Computed values

Mg6CdZnO8 (space group P4/mmm), O-site vacancy, 2f position, fractional coordinates 0, 0.5, 0 by r2SCAN with HSE06 band edges (remark: further charges may be stable) => double donor level (+2/+1) above E_v 0.65 eV, double donor level (+2/+1) below E_c 2.31 eV, donor level (+1/0) above E_v 0.89 eV, donor level (+1/0) below E_c 2.07 eV
MgGa2GeN4 (space group I-42m), substitutional Li on the Mg site by DD-RSH-CAM (remark: further charges may be stable) => acceptor level (0/-1) above E_v 1.31 eV, acceptor level (0/-1) below E_c 2.64 eV
DyPS4 (space group I4_1/acd), substitutional F on the S site, Wyckoff position 32g (0.09, 0.11, 0.0) by DD-RSH-CAM (remark: 4f levels left out) => transition level (+1/-1) above E_v 2.20 eV, transition level (+1/-1) below E_c 1.51 eV
LaSbS2Br2 (space group P2_1/c), S-site vacancy, at (0.16, 0.07, 0.81) on a 4e lattice site by DD-RSH-CAM => double donor level (+2/+1) above E_v 1.46 eV, double donor level (+2/+1) below E_c 2.03 eV, donor level (+1/0) above E_v 1.57 eV, donor level (+1/0) below E_c 1.92 eV
low quartz (SiO2), Mg in an interstitial position by HSE06 hybrid DFT (remark: further charges may be stable) => transition level (+2/0) above E_v 5.68 eV, transition level (+2/0) below E_c 2.13 eV
Hf2ON2 (space group P1), O vacancy, site 1a at 0.52 0.99 0.7 by DD-RSH-CAM (remark: further charges may be stable) => double donor level (+2/+1) above E_v 2.06 eV, double donor level (+2/+1) below E_c 1.49 eV, donor level (+1/0) above E_v 2.46 eV, donor level (+1/0) below E_c 1.10 eV
SrCaMgSbAs (space group Cmc2_1), substitutional Li on the Ca site by r2SCAN+rVV10 with HSE06 band edges => acceptor level (0/-1) above E_v 0.05 eV, acceptor level (0/-1) below E_c 1.51 eV
Cu2HfTe2Se (space group C2/m), H in an interstitial position by r2SCAN with HSE06 band edges => donor level (+1/0) above E_v 0.19 eV, donor level (+1/0) below E_c 0.70 eV, acceptor level (0/-1) above E_v 0.38 eV, acceptor level (0/-1) below E_c 0.51 eV
K2SnS6O21 (space group P-3), O vacancy, site 6g at 0.18 0.75 0.47 by HSE06 hybrid DFT (remark: further charges may be stable) => donor level (+1/0) above E_v 0.86 eV, donor level (+1/0) below E_c 4.90 eV
BaSnS3 (space group Pnma), S interstitial by HSE06 hybrid DFT => double donor level (+2/+1) above E_v 0.50 eV, double donor level (+2/+1) below E_c 1.18 eV, donor level (+1/0) above E_v 0.70 eV, donor level (+1/0) below E_c 0.98 eV
β-Si3N4, complex of substitutional Al on the Si site and substitutional Ge on the Si site by r2SCAN meta-GGA => acceptor level (0/-1) above E_v 0.18 eV
SnGeO4 (space group Cmmm), Ge vacancy by r2SCAN with HSE06 band edges => transition level (-3/-4) above E_v 2.52 eV, transition level (-3/-4) below E_c 0.45 eV
monoclinic ZrO2 (space group P2_1/c), complex of substitutional C on the O site and substitutional Ge on the Zr site by PBE0 => transition level (+4/+2) above E_v 2.88 eV, transition level (+2/-2) above E_v 3.71 eV
Ba2Si (space group Pnma), substitutional N on the Si site by r2SCAN with HSE06 band edges (remark: further charges may be stable) => donor level (+1/0) above E_v 0.30 eV, donor level (+1/0) below E_c 0.00 eV
orthorhombic Ru2Si3, substitutional Al on the Si site, crystallographic site 8d, x/a = 0.18, y/b = 0.06, z/c = 0.59 by DD-RSH-CAM => acceptor level (0/-1) above E_v 0.00 eV, acceptor level (0/-1) below E_c 0.87 eV
polar orthorhombic HfO2 (space group Pca2_1), complex of substitutional Sc on the Hf site and substitutional Ti on the Hf site by PBE0 => acceptor level (0/-1) above E_v 1.11 eV, double acceptor level (-1/-2) above E_v 4.34 eV, triple acceptor level (-2/-3) above E_v 5.83 eV
β-Ca3Al2N4, Al on the Ca site, at (0, 0.1, 0.25) on a 4e lattice site by HSE06 hybrid DFT => donor level (+1/0) above E_v 2.91 eV, donor level (+1/0) below E_c 0.83 eV, acceptor level (0/-1) above E_v 3.25 eV, acceptor level (0/-1) below E_c 0.50 eV
Cd3SeS2 (space group Fdd2), S on the Cd site, 16b (0.01, 0.08, 0.5) by HSE06 hybrid DFT => double acceptor level (-1/-2) above E_v 1.78 eV, double acceptor level (-1/-2) below E_c 0.11 eV
PtSi3As2 (space group P1), substitutional S on the As site, on the 1a site, fractional coordinates 0.94, 0.56, 0.59 by r2SCAN with HSE06 band edges (remark: further charges may be stable) => donor level (+1/0) above E_v 0.75 eV, donor level (+1/0) below E_c 0.01 eV
Mg3TeO6 (space group R3), substitutional C on the O site, 9b (0.04, 0.7, 0.77) by r2SCAN with HSE06 band edges (remark: further charges may be stable) => transition level (+2/0) above E_v 2.96 eV, transition level (+2/0) below E_c 2.08 eV, acceptor level (0/-1) above E_v 3.89 eV, acceptor level (0/-1) below E_c 1.14 eV
Pd3P2S8 (space group P-3m1), Li in an interstitial position by HSE06 hybrid DFT (remark: further charges may be stable) => donor level (+1/0) above E_v 2.14 eV, donor level (+1/0) below E_c 0.45 eV
ZnP4 (space group P4_12_12), substitutional S on the P site, 8b (0.01, 0.9, 0.13) by HSE06 hybrid DFT => transition level (+1/-1) above E_v 1.15 eV, transition level (+1/-1) below E_c 0.40 eV
wurtzite GaSb, substitutional Mg on the Ga site by r2SCAN+rVV10 with HSE06 band edges => acceptor level (0/-1) above E_v 0.02 eV, acceptor level (0/-1) below E_c 0.72 eV
Mg2TeSe (space group Cm), H in an interstitial position by HSE06 hybrid DFT => transition level (+1/-1) above E_v 1.32 eV, transition level (+1/-1) below E_c 1.69 eV